Formula  Symmetry  Case  Method  Remark  Bulk modulus K [GPa]
Hg3S2Se  R3m  -  Stillinger-Weber (force field)  -  62
TiNi7 intermetallic  P-6m2  -  PET-OMat-S (machine-learned potential)  -  193
K2TeCl4I2  I4/m  -  PET-OMat-S (machine-learned potential)  -  6
yttrium scandium gallium nitride (Y6ScGaN8)  P2/m  -  MACE-MPA-0 (machine-learned potential)  -  150
titanium niobium tin arsenide (TiNbSn2As2)  P4mm  -  r²SCAN  -  111
In2Al3As4Sb  Imm2  -  GGA-PBEsol  -  61
TaCu2 intermetallic  I4/mmm  -  HSEsol  -  174
CsNa2AsSe4  I-42m  -  PET-MAD-S 1.6+D3(BJ) (machine-learned potential)  -  22
MoPt4 intermetallic  I4/mmm  -  PET-MAD-S 1.6 (machine-learned potential)  -  228
magnesium indium nitride (Mg2InN)  R-3m  -  PET-OMat-S (machine-learned potential)  -  62
Mo4IrPt2Ni intermetallic  Amm2  -  MACE-MPA-0 (machine-learned potential)  -  261
scandium silver selenide (ScAgSe2)  C2/m  -  GGA-PBEsol  -  53
Zn6SSe2Te3  Aem2  -  PET-MAD-S 1.6+D3(BJ) (machine-learned potential)  -  57
Ni3HgAl2 intermetallic  P4/mmm  -  PET-OMat-S (machine-learned potential)  -  138
hafnium scandium cobalt antimonide (Hf3Sc3CoSb2)  P-62m  -  r²SCAN  -  97
VAgZn6 intermetallic  P4/mmm  -  PET-MAD-S 1.6 (machine-learned potential)  doubtful: it relaxed to a cell whose proportions differ from the given one's by over 8%  101
Bi2CF2  P-3m1  on the lattice of Y2CF2  SevenNet-0 (machine-learned potential)  -  130
strontium lanthanum tin oxide (SrLa2SnO6)  R-3  -  SevenNet-l3i5 (machine-learned potential)  -  90
strontium ruthenium tin oxide (Sr2RuSnO6)  P4/mmm  -  SevenNet-l3i5 (machine-learned potential)  -  153
lanthanum hafnium niobium oxide (LaHfNbO6)  P312  -  MACE-MPA-0 (machine-learned potential)  -  130
CuMn2GeO6  R3  -  PET-OMat-S (machine-learned potential)  -  150
platinum zinc germanide (Pt2ZnGe2)  P-3m1  at 8 GPa  HSE  -  181
Ta5Pb intermetallic  Cmmm  -  HSE  -  191
antifluorite K2IrBr6  -  -  GGA-PBEsol  -  17